According to PBE0-D3(BJ)//ωB97X-D3(BJ), dissociative electron attachment to gas-phase WHCl yielding Cl⁻ and WH (remark: not checked against measurements) has a thermochemical threshold E_th(0 K) of 0.80 eV.
At the PBE0-D3(BJ)//ωB97X-D3(BJ) level, the gas-phase dissociative ionization e⁻ + S3 → S2⁺ + S + 2 e⁻ (parent molecule: trisulfur) (remark: not checked against measurements) shows a thermochemical threshold E_th(0 K) of 12.12 eV.